Compound & Case & Functional & Remark & per-molecule reaction energy ΔE$_r$ (from the uncoated surface and gaseous reactant, ΔE$_r$ < 0 favorable) [eV] \\
\hline
bare tetragonal SrTiO3(001), SrO-ended & ordered monolayer of the phosphonic acid C4H11O3P (R-PO(OH)2 → RPO3H* + H*, R = butyl, H* on a surface anion), surface density 3.3 molecules per nm², 1 in each cell & r2SCAN+rVV10 on rev-vdW-DF2 geometries & not checked against measurements; protons moved, so the layer isn't quite the equation's product & -3.45 \\
clean Ag(111) & ordered monolayer of the carboxylic acid C13H23F3O2 (R-COOH → RCOO* + ½ H2, R = 12,12,12-trifluorododecyl), surface density 3.97 molecules per nm², 2 in each cell & optB88-vdW on rev-vdW-DF2 geometries & not checked against measurements & -1.76 \\